DFT results

Compound; Symmetry; Case; Theory; Density of states N(E) averaged over approximately EF ± 0.4 eV [states/eV per atom]
CuPS; Pnma, No. 62; S_i^0 defect, simulation box of 24 atoms; mTASK; 0.028